Ta₆Al₇ (R3̄m), under uniaxial strain of -3% in the [112̄0] direction by PET-OMat-S (machine-learned potential) → volume per atom 16.1 A^3/atom
zincblende SnTe by HSE06 (remark: doubtful: it includes the strain energy of another functional's geometry) → energy relative to the NiAs-type phase 236.1 meV per atom
Cd₆BeS₃Te₄ (R3m), under 2 GPa pressure by HSE06 → relative volume change -3.726 %
HfO₂ (Pmn2₁), +3.38% [100]/[010] shear strain by r2SCAN (remark: doubtful) → hole eff. mass (directional harmonic avg.) 3.269 m_0
MgCd2Te3 (C2), +4.5% shear strain between [100] and [010] by TASK → theoretical energy band gap 1.97 eV
MgCd₃Zn₂Se₆ (Cm), biaxially strained by -1.5% in the (001) plane, cell otherwise fixed by sX-LDA → theoretical energy band gap 1.77 eV
Sn2BiSbTe5 (P1), P1 order with 67% unlike pairs by PET-OMat-S (machine-learned potential) → speed of sound (shear waves, polycrystal) 1.581 km/s, Debye temperature (elastic) 158.6 K
K₄ThS₄ (C2/m) by r2SCAN → volume per atom 33.3 A^3/atom
RuCu₂O₅ (I4mm), -2.4% isotropic strain within the (001) plane by rev-vdW-DF2 (remark: doubtful) → lattice parameter c 9.371 Å
cubic BaZrO₃ (Pm3̄m), -1% isotropic strain within the (110) plane by TM → theoretical min. direct gap 3.430 eV; vs measured: unstrained BaZrO3 (cubic perovskite, Pm-3m): smallest direct gap 5.3 eV (Γ-Γ)
Fe₂Pt₅Ni₂Si (P4/mmm) by PET-OMat-S (machine-learned potential) → arithmetic mean of the Voigt and Reuss shear moduli 57.20 GPa, Young's modulus (Voigt–Reuss–Hill average) 156.3 GPa, stiffness matrix element C11 307.5 GPa, stiffness matrix element C12 114.6 GPa, stiffness matrix element C13 164.0 GPa, stiffness matrix element C33 250.0 GPa
SrMnSb₂ (P4/nmm), +1.5% isotropic strain within the (001) plane by PET-OMat-S (machine-learned potential) → volume per atom 28.2 A^3/atom
CuYS₂ (P4̄m2) by vdW-DF2 → hole eff. mass (directional harmonic avg.) 1.585 m_0
RbPbBi (P63mc), +2% biaxial strain in the (11-20) plane by PBEsol (remark: doubtful: the gap is so narrow that the bands may be crossed or inverted) → theoretical min. direct gap 0.384 eV
AgCuS (Cmcm), -3% isotropic strain within the (001) plane by PBEsol+D3 (remark: doubtful: it relaxed to a cell whose proportions differ from the given one's by over 8%) → lowest optical-branch frequency at the BZ center (negative for an imaginary mode) 38.89 cm-1
Ca₂FeO₃Br (P4/nmm) by r²SCAN+D3(BJ) (remark: not the ground state) → net magnetic moment μ 0.67 μB/atom